3R-MoS2, free-standing 2D crystal, 2 ML
functional: PBE+D3(BJ)
hole mass (harmonic mean over directions): 0.981 m_e

GaIn3Se4 (Pm)
functional: revPBE+D3(BJ)
hole mass (harmonic mean over directions): 0.141 m_e

GeSb2S2Te2 (R3m)
functional: DFT (LDA)
remark: doubtful: the gap is so narrow that the bands may be inverted
hole mass (harmonic mean over directions): 0.073 m_e

SnZnS2 (R3m), sheet, 4 layers
functional: rev-vdW-DF2
remark: doubtful: the gap is so narrow that the bands may be inverted
hole mass (harmonic mean over directions): 1.919 m_e